Computed values

At the HSE06 level, LaPdGa<sub>2</sub>Si (I4mm, #107) (remark: doubtful: it includes the strain energy of another functional's geometry) shows a formation energy per atom of -0.87 eV atom⁻¹.
At the HISS level, CrV<sub>3</sub>P<sub>4</sub> (Pm, #6) (lattice fixed to that of CrMn<sub>3</sub>P<sub>4</sub>) shows an average DOS within approximately ±0.2 eV of the Fermi level of 0.339 states/eV per atom.
At the rev-vdW-DF2 level, Sn<sub>2</sub>SeTe (Cm, #8) shows a V/N of 29.9 Å3/atom.
At the LDA level, TaNb<sub>2</sub>S<sub>3</sub>Se<sub>3</sub> (P3m1, #156) (remark: doubtful: it includes the strain energy of another functional's geometry) shows a formation energy per atom of -1.02 eV atom⁻¹.
At the r²SCAN-L level, W<sub>2</sub>Ga<sub>3</sub> (P-1, #2) (lattice fixed to that of V<sub>2</sub>Ga<sub>3</sub>) shows an average DOS within approximately ±0.2 eV of the Fermi level of 0.509 states/eV per atom.
At the HSE06 level, Nb<sub>7</sub>Mo (P4/mmm, #123) (+1.5% (110) biaxial strain, out-of-plane dimension fixed) shows a computed energy gap of 0.00 eV.
According to r2SCAN, Ag<sub>5</sub>Cu<sub>3</sub> (P4/mmm, #123) has a V/N of 15.1 Å3/atom.
At the PBEsol level, TlSnSbBr6 (P312) (-1.2% biaxial strain in the (0001) plane) shows a computed energy gap of 1.71 eV.
At the r2SCAN level, Pb<sub>2</sub>SiGe<sub>2</sub> (Cm, #8) (uniaxial ε_[100] = +2%, ε<sub>⊥</sub> = 0) shows a computed energy gap of 0.00 eV.
According to HSE06, Gd6CoTe2 (P-62m) (-3% uniaxial strain along [0001], other dimensions held) (remark: doubtful) has a magnetization M of 5.16 μB per atom.
At the PET-OMat-S (machine-learned potential) level, PbO (Fm-3m, #225) (lattice fixed to that of BaO) shows a longitudinal sound velocity v<sub>l</sub> (polycrystalline) of 2.652 km/s, a polycrystalline shear wave velocity of 1.450 km/s and a θ<sub>D</sub> from the mean sound velocity of 171.5 K.
According to r2SCAN, BaLaFeTaO<sub>6</sub> (I-4, #82) has a reflectivity at 589 nm of 12.44 %, an index of refraction n for 589 nm light of 2.058, an Im(ñ) at 589 nm of 0.221, an index of refraction n for 193 nm light of 2.317 and an Im(ñ) at 193 nm of 1.257.